First-principles data

Hg1 P2 (space group #33), 600 K | r²SCAN | phonon frequency below which 50% of the heat is carried: 25 cm⁻¹ | phonon frequency below which 90% of the heat is carried: 145 cm⁻¹
magnesium metavanadate (space group #15), 300 K | r²SCAN | phonon frequency below which 50% of the heat is carried: 77 cm⁻¹ | phonon frequency below which 90% of the heat is carried: 571 cm⁻¹
Mn1 Se3 Zn2 (space group #9), 300 K | r²SCAN | phonon frequency below which 50% of the heat is carried: 36 cm⁻¹ | phonon frequency below which 90% of the heat is carried: 95 cm⁻¹
Ca1 Cu2 O4 (space group #53), 600 K | r²SCAN | phonon frequency below which 50% of the heat is carried: 79 cm⁻¹ | phonon frequency below which 90% of the heat is carried: 240 cm⁻¹
Ag1 Al1 F6 Ni1 (space group #163), 600 K | r2SCAN+U | phonon frequency below which 50% of the heat is carried: 59 cm⁻¹ | phonon frequency below which 90% of the heat is carried: 262 cm⁻¹
Cu2 Ge1 Hg1 S1 Se3 (space group #8), 300 K | r²SCAN | phonon frequency below which 50% of the heat is carried: 22 cm⁻¹ | phonon frequency below which 90% of the heat is carried: 79 cm⁻¹
Ba2 Ca1 Ga2 P4 (space group #12), 600 K | r2SCAN+rVV10 | phonon frequency below which 50% of the heat is carried: 47 cm⁻¹ | phonon frequency below which 90% of the heat is carried: 140 cm⁻¹
Cl2 Re3 Se4 Tl1 (space group #2), 600 K | r2SCAN+rVV10 | phonon frequency below which 50% of the heat is carried: 21 cm⁻¹ | phonon frequency below which 90% of the heat is carried: 167 cm⁻¹
N2 O3 Ti3 (space group #8), 600 K | r²SCAN | phonon frequency below which 50% of the heat is carried: 81 cm⁻¹ | phonon frequency below which 90% of the heat is carried: 262 cm⁻¹
La1 Na1 Se2 (space group #166), 300 K | r2SCAN+rVV10 | phonon frequency below which 50% of the heat is carried: 63 cm⁻¹ | phonon frequency below which 90% of the heat is carried: 124 cm⁻¹
tetragonal tantalum oxyphosphate, 600 K | r²SCAN | phonon frequency below which 50% of the heat is carried: 91 cm⁻¹ | phonon frequency below which 90% of the heat is carried: 654 cm⁻¹
Al2 S1 Si1 (space group #122), 300 K | r²SCAN | phonon frequency below which 50% of the heat is carried: 82 cm⁻¹ | phonon frequency below which 90% of the heat is carried: 173 cm⁻¹